Calculated properties

With vdW-DF2, we obtain for orthorhombic Au7Cu [Fmmm] a volume per atom of 19.6 Å3/atom.
With rVV10, we obtain for hexagonal SiHBr3 [P63] a volume per atom of 28.6 Å3/atom.
Calculations on Mn3Pb [P4mm] with r2SCAN meta-GGA yield a volume per atom of 17.9 Å3/atom.
With DFT (PBEsol), we obtain for tetragonal Ni8B3C [P422] a volume per atom of 8.4 Å3/atom.
Calculations on trigonal HfZr3Pb2As2 [P-3m1] (P-3m1 order with 0% unlike pairs) with DFT (PBEsol) yield a volume per atom of 22.1 Å3/atom.
Calculations on tetragonal MgCdRh8Zn4Ge2 [I4/mmm] with SevenNet-l3i5 (machine-learned potential) yield a volume per atom of 14.4 Å3/atom.
Calculations on NaLi2MoO4 [I-4] with r2SCAN meta-GGA yield a volume per atom of 12.4 Å3/atom.
With r2SCAN meta-GGA, we obtain for tetragonal Na2ZnSiTe4 [I-4] a volume per atom of 32.7 Å3/atom.
Calculations on orthorhombic W2Co3Ag3 [Amm2] with PET-OMat-S (machine-learned potential) yield a volume per atom of 14.8 Å3/atom.
With DFT (PBEsol), we obtain for orthorhombic Hf6Co4Cu5Au [Amm2] (-1.6% uniaxial strain along [001]) a volume per atom of 15.1 Å3/atom.
Calculations on monoclinic Ti2Pt2SiGe [P21/m] (at 8 GPa) with DFT (PBEsol) yield a volume per atom of 14.4 Å3/atom.
With HSE06 hybrid DFT, we obtain for Zr5Ru4In [P4/mmm] (+1.2% uniaxial strain along [100]) a volume per atom of 18.2 Å3/atom.